r²SCAN run on ZnGaCr4Se8 (space group F-43m) finished: formation energy = -0.81 eV per atom
r²SCAN run on BaCo2Sn2 (space group No. 15) finished: formation energy = -0.14 eV per atom
r2SCAN+rVV10 run on Pb2SnS2Cl2 (space group No. 12) finished: formation energy = -0.85 eV per atom
r2SCAN+rVV10 run on C6H8N2O6 (space group No. 15) finished: formation energy = -0.64 eV per atom
r2SCAN+rVV10 run on K3Ac2PuSe6 (space group No. 12) finished: formation energy = -2.00 eV per atom
r²SCAN run on CrIr2Al8 (space group Immm) finished: formation energy = -0.56 eV per atom
r²SCAN run on Co2Ni6Pt (space group No. 12) finished: formation energy = -0.02 eV per atom
r2SCAN+rVV10 run on C10H10Cl2N2O4 (space group No. 14) finished: formation energy = -0.40 eV per atom
r²SCAN run on Ba3Sr2Au4 (space group No. 12) finished: formation energy = -0.69 eV per atom
r²SCAN run on NiRhSi (space group No. 62) finished: formation energy = -0.72 eV per atom
r²SCAN run on PrNdO2Cl2 (space group No. 99) finished: formation energy = -3.38 eV per atom
r²SCAN run on La2ZnSn (space group No. 123) finished: formation energy = -0.59 eV per atom
r²SCAN run on Sc8RuAg2 (space group No. 12) finished: formation energy = -0.25 eV per atom
r²SCAN run on ZrMn6Ge6 (space group No. 71) finished: formation energy = -0.27 eV per atom
r2SCAN+rVV10 run on Ba3SrS (space group No. 221) finished: formation energy = -0.90 eV per atom
r²SCAN run on Sc5In2 (space group No. 166) finished: formation energy = -0.34 eV per atom
r2SCAN+rVV10 run on C17H14O3S2 (space group No. 2) finished: formation energy = -0.12 eV per atom
r²SCAN run on Ti3Au2Al3 (space group Pmmm) finished: formation energy = -0.52 eV per atom
r²SCAN run on Ti2IrPd (space group P4/mmm) finished: formation energy = -0.72 eV per atom
r2SCAN+rVV10 run on K2AcPaTe4 (space group No. 10) finished: formation energy = -1.43 eV per atom
r²SCAN run on MgRhAl2 (space group Cmcm) finished: formation energy = -0.60 eV per atom
r²SCAN run on LaIr4Ga (space group P6/mmm) finished: formation energy = -0.57 eV per atom
r²SCAN run on Mg3Cu8Ag (space group No. 156) finished: formation energy = -0.09 eV per atom
r²SCAN run on NaSb3O4Br2 (space group No. 38) finished: formation energy = -1.39 eV per atom
r²SCAN run on Ca2CoNi2 (space group No. 71) finished: formation energy = -0.02 eV per atom
r²SCAN run on Ca6MgPd2 (space group No. 71) finished: formation energy = -0.38 eV per atom
r2SCAN+rVV10 run on Ba5P8 (space group No. 12) finished: formation energy = -1.02 eV per atom
r2SCAN+rVV10 run on BaYb2Se4 (space group No. 62) finished: formation energy = -2.07 eV per atom
r²SCAN run on Ti5Bi (space group Cmmm) finished: formation energy = -0.11 eV per atom
r2SCAN+rVV10 run on tetraphosphorus nonaoxide (space group No. 167) finished: formation energy = -2.05 eV per atom
r²SCAN run on SrIrIn3 (space group No. 74) finished: formation energy = -0.36 eV per atom
r²SCAN run on MgAgAuIn (space group F-43m) finished: formation energy = -0.30 eV per atom